First-principles data

ωB97X-D3(BJ) predicts that the transition state for the gas-phase ligand-exchange reaction MoO2Br2 + SiH2I2 → MoO2BrI + SiH2BrI (singlet path) has a breaking Mo–Br bond length of 2.67 angstrom, a Mayer bond order of the scissile molybdenum–bromine bond of 0.58, a breaking Si–I bond length of 2.71 angstrom, a Mayer bond order of the scissile silicon–iodine bond of 0.63, a r_Mo–I (forming bond) of 2.74 angstrom and a Mayer bond order (MBO) of the Mo–I bond being formed of 0.78.
ωB97X-D3(BJ) predicts that the gas-phase reaction MoO2Br2 + C6H5OH → MoO2(OC6H5)Br + HBr (second reactant: a molecular model of a phenolic hydroxyl; surface modeled: an oxidised carbon mask, or a resist) has a reacting Mo-Br bond length in reactant 1 of 2.38 angstrom, a first-reactant Mayer bond order for the Mo–Br bond that undergoes reaction of 1.03, a Mo partial charge in the first reactant (Hirshfeld scheme) of 0.83 e, a bond distance d(H–O) (reactant 2, reacting bond) of 0.96 angstrom and a Mayer bond order of the second reactant's reacting hydrogen–oxygen bond of 0.96.